Calculated properties

At the transition-state theory on rev-vdW-DF2//r²SCAN+rVV10 level, the reaction Si3H8(g) → Si2H5* + SiH3* (dissociative adsorption) at two bonded surface atoms (bare Si and bare Si) on otherwise H-terminated Si(110) (1.25 nm² supercell) (remark: r2SCAN+rVV10 missed its lab check on barriers; a lower path may exist) shows a common logarithm of the rate constant in s⁻¹ for the adsorbed reactant to cross the barrier at 800 °C of 10.5 and a common logarithm of the rate constant in s⁻¹ for the adsorbed reactant to cross the barrier at 1000 °C of 10.8.